{"formula": "MoTaTe4", "sg": "P-6m2", "case": "neutral Te vacancy (next to 3 Mo), 24-atom cell", "xc": "rev-vdW-DF2", "average outward relaxation of the first-neighbor shell around the defect [Å]": -0.049}
{"formula": "niobium disulphide (NbS2)", "sg": "No. 194", "case": "neutral V_S, 24-site supercell", "xc": "PBE+D3(BJ)", "average outward relaxation of the first-neighbor shell around the defect [Å]": 0.154, "maximum atomic displacement in the host lattice [Å]": 0.372}
{"formula": "AsNi2Sb", "sg": "No. 187", "case": "neutral V_As, 32-site supercell", "xc": "DFT (PBE)", "average outward relaxation of the first-neighbor shell around the defect [Å]": 0.202, "maximum atomic displacement in the host lattice [Å]": 0.238}
{"formula": "In4Sb2AsP", "sg": "P-42m", "case": "neutral In-on-As antisite, 32-atom cell", "xc": "DFT (PBE)", "average outward relaxation of the first-neighbor shell around the defect [Å]": 0.106, "maximum atomic displacement in the host lattice [Å]": 0.209}
{"formula": "Al2AsP", "sg": "No. 156", "case": "neutral V_As (site 2 of 3), 48-site supercell", "xc": "r2SCAN meta-GGA", "average outward relaxation of the first-neighbor shell around the defect [Å]": -0.197, "maximum atomic displacement in the host lattice [Å]": 0.404}
{"formula": "Ba2LaO6Ta", "sg": "No. 148", "case": "neutral V_O, 30-site supercell", "xc": "DFT (PBEsol)", "average outward relaxation of the first-neighbor shell around the defect [Å]": 0.029, "maximum atomic displacement in the host lattice [Å]": 0.135}
{"formula": "gamma-germanium(IV) nitride", "sg": "No. 227", "case": "neutral V_Ge (6-fold site), 28-site supercell", "xc": "DFT (PBE)", "average outward relaxation of the first-neighbor shell around the defect [Å]": 0.130, "maximum atomic displacement in the host lattice [Å]": 0.134}
{"formula": "As3Ga4In2Sb3", "sg": "No. 156", "case": "neutral As_Sb (site 2 of 3), 36-site supercell", "xc": "DFT (PBE)", "average outward relaxation of the first-neighbor shell around the defect [Å]": -0.142, "maximum atomic displacement in the host lattice [Å]": 0.173}
{"formula": "Mg3O4Zn", "sg": "No. 221", "case": "neutral V_Zn, 32-site supercell", "xc": "r2SCAN meta-GGA", "average outward relaxation of the first-neighbor shell around the defect [Å]": 0.135, "maximum atomic displacement in the host lattice [Å]": 0.135}
{"formula": "MgO2Zn", "sg": "No. 156", "case": "neutral V_O (next to 1 Mg and 3 Zn), 36-site supercell", "xc": "DFT (PBE)", "average outward relaxation of the first-neighbor shell around the defect [Å]": -0.119, "maximum atomic displacement in the host lattice [Å]": 0.225}
{"formula": "fcc indium metal", "case": "neutral V_In, 27-site supercell", "xc": "DFT (PBE)", "average outward relaxation of the first-neighbor shell around the defect [Å]": -0.053, "maximum atomic displacement in the host lattice [Å]": 0.053}
{"formula": "Ba2O6PbSn", "sg": "No. 12", "case": "neutral V_Ba, 30-site supercell", "xc": "DFT (PBE)", "average outward relaxation of the first-neighbor shell around the defect [Å]": 0.141, "maximum atomic displacement in the host lattice [Å]": 0.298}